At the r2SCAN ΔSCF on r2SCAN+rVV10 geometries level, a C atom (in C9H16HfN2; bonded to 2 H and N) of the adsorbed product of the step O-Hf(C5H5)(NMe2)2* + H → O-Hf(C5H5)(NMe2)(NMeCH2)* + H2 (earlier: HfCp(NMe2)3 binds at O-H and loses NMe2 as HNMe2) on SiO2(101) (α-cristobalite, single SiOH: 4.9 nm⁻²) (adsorbed at an areal density of 0.61/nm²) (remark: not checked against measurements; the product may have lower forms; about the mean of a spin-split line) shows a binding-energy shift of the C 1s photoelectron line from that of C with 3 H and one N as bonded neighbours in the gaseous HfCp(NMe2)3 precursor of -0.71 eV, an initial-state C 1s CLS (ref.: C bonded to 3 H and N in gas-phase HfCp(NMe2)3) of 0.50 eV and a C 1s final-state shift with respect to C bonded to 3 H and N in the free HfCp(NMe2)3 molecule of -1.21 eV.